First-principles data

| crystal | system | theory | remark | core-level In 3d binding-energy shift (relative to its element's mean in the defect-free film) [eV] |
|---|---|---|---|---|
| amorphous InGaZnO4 (cooled at 270 K/ps) | In atom (with a share of the trapped electrons; neighbours O at 2.14, 2.23, 2.24, 2.38 and 2.63 Å; nearest metal In at 2.80 Å; 5.23 Å from the defect) at an O vacancy holding one H (charge -1; as H on metal; the missing O was bonded to 2 In and 2 Ga; nearest metals Ga at 1.8 Å, Ga at 2.3 Å, In at 2.5 Å, Zn at 3.4 Å and In at 3.5 Å) | r2SCAN ΔSCF | not checked against measurements; a learned potential made the glass; the structure isn't a minimum in HSE06; it may ionize in a larger cell; metals trap two of the electrons, and in HSE06 such forms are almost never as stable as charge +1; includes a lasting rearrangement of the glass; without the cell's charged background, about 0.2 eV higher per unit of positive charge | -0.13 |